| formula | symmetry | case | method | remark | result |
|---|---|---|---|---|---|
| monoclinic Y₄GaAsS₂ | P2/m, #10 | - | DFT (PBEsol) | - | N(E) within ~0.4 eV of EF 0.358 states/eV per atom |
| orthorhombic ordered In₀.₇₅Ga₀.₂₅As | Amm2, #38 | sulfur-for-arsenic substitution (site 4 of 5), 1/16 substitution | DFT-LDA | doubtful: it includes the strain energy of another functional's geometry | substitutional energy -0.24 eV |
| Be2ZnTe3 | Cc | (010) surface, 18.3 Å film | r2SCAN+rVV10 | - | ionization energy 5.41 eV |
| monoclinic Ga₆Te₄SeS | Cm, #8 | two-dimensional structure, layer count 2 | rVV10 | - | effective mass of electrons 0.27 m_0 |
| rhombohedral Ga₃N₂P | R3, #146 | germanium-for-gallium substitution (next to 3 N and 1 P), 1/12 substitution | r2SCAN meta-GGA | - | lattice parameter a 5.953 angstrom; lattice constant c 16.69 angstrom; mean distance between the dopant and its 4 nearest neighbours 2.199 angstrom; change in average atomic volume 0.970 % |
| cubic ordered BaMg₀.₇₅Cd₀.₂₅ | Im3̄m, #229 | - | HSE06 hybrid DFT | - | N(E) within ~0.4 eV of EF 0.833 states/eV per atom; Hill shear modulus 12.83 GPa; Hill Young's modulus EH 30.48 GPa; maximum phonon frequency at Γ (simulation cell) 151.2 cm⁻¹; enthalpy of mixing ΔH_mix from the Pmma end members BaMg and BaCd 4.029 meV atom⁻¹; ν_VRH 0.188 |
| tetragonal Zr₅Mo | P4/mmm, #123 | (110) slab, slab thickness = 9.3 Å | r2SCAN meta-GGA | - | N(E) within ~0.2 eV of EF 1.159 states/eV per atom |
| rhombohedral LaYO₂ | R3̄m, #166 | titanium-for-yttrium substitution, 1/7 substitution | HSE12 | doubtful: the moment doesn't fit the electron count, so bands are partly filled on this k-mesh | calculated energy gap between occupied and unoccupied states 0.000 eV; total spin magnetic moment of the cell 1.5 μB; largest single-site spin moment (m_max) 1.136 μB |
| rhombohedral Co₃Al₄ | R3m, #160 | - | MEAM (force field) | doubtful: it relaxed to a cell whose proportions differ from the given one's by over 8% | B0 129 GPa |
| cubic Ti₂MoAu | Fm3̄m, #225 | neutral vacancy on the gold sublattice, 32-site supercell | DFT (PBEsol) | - | N(E) within ~0.4 eV of EF 0.796 states/eV per atom |
| CaCuBi | P31m | neutral Bi-on-Ca antisite, 27-atom cell | r2SCAN meta-GGA | - | largest atomic shift in the host crystal 0.304 angstrom |
| β-YDS | C2/m, #12 | tin-for-silicon substitution, 1/6 substitution | DD-r2SCANH | - | calculated maximum bandgap in the neighbourhood of the Fermi energy 7.930 eV; calculated energy gap between occupied and unoccupied states 7.930 eV |